Computed values

- HfO2/SiO2 on Si0.75Ge0.25(001) strained to Si, O atom (bonded to 2 Si at 1.67 Å with an angle of 158°; 1.3 Å from the defect's centre; 0.4 Å into the Si0.75Ge0.25 from the Si0.75Ge0.25/SiO2 interface at the channel's upper face) at a Si vacancy (charge -1; spin moment 1 μB; 1.7 Å into the Si0.75Ge0.25 from the Si0.75Ge0.25/SiO2 interface at the channel's upper face) in a stack: PBEsol ΔSCF on HSE06 geometries (remark: atoms' shifts narrowly missed their lab check; one small model of the interface; the alloy is an ordered stand-in; the mean of any spin-split line; atoms move off their sites; includes this model's interface dipole) O 1s core-electron binding energy (CEBE) minus its mean inside the amorphous SiO2 on the channel's top face without the defect -1.37 eV